Calculated properties

- W3Ni2N (space group No. 213), neutral antisite N on the Ni sublattice, 24-atom cell, from the pure elements: MACE-MPA-0 (machine-learned potential) formation energy 2.89 eV
- Ga4Al4P5As3 (space group Pmm2), neutral As interstitial, 32-atom cell, from the pure elements: rSCAN (remark: doubtful: it includes the strain energy of another functional's geometry) formation energy 3.76 eV
- GdTlS2 (space group No. 166), neutral S-site vacancy, 28-atom cell: DD-r²SCANH computed widest gap near the Fermi level 1.042 eV, computed gap between filled and empty levels 0.823 eV, net spin moment of the cell 49 μB, largest spin moment on one atom 7.032 μB
- Ca4O3F2 (space group No. 12), Cl atom occupying an O lattice site (6-fold site), 1 in 9: r²SCAN+D3(BJ)-ATM net spin moment of the cell 1 μB, largest spin moment on one atom 0.045 μB